Computed values

| crystal | case | functional | remark | ²⁹Si principal hyperfine coupling constant (smallest in magnitude) [MHz] | median-magnitude eigenvalue of A(²⁹Si) [MHz] | ²⁹Si A-tensor eigenvalue of greatest magnitude [MHz] |
|---|---|---|---|---|---|---|
| silicon (Si) | In–Si defect pair (In_Si–Si_i), charge 0, spin 1/2, about Cs symmetry, nucleus: Si with 4 Si at 2.35 to 2.37 Å, 2.8 Å from the atom with the most spin | HSE06 | probably depends on the cell's size; the isotropic part lacks core polarization | -87.0 | -87.7 | -87.9 |